Computed values

At the DFT (r2SCAN) level, monoclinic Cs₂SrZn₂S₄ [C2/m] shows a static dielectric constant of 9.4.
According to DFT (r2SCAN), SrPbO3 [C2/m] has a static dielectric constant of 12.6.
According to DFT-PBEsol, Mg2CrSO8 [Amm2] has a static dielectric constant of 7.3.
At the BLYP level, tetragonal InAlP₂ [I4̄2d] shows a static dielectric constant of 12.8.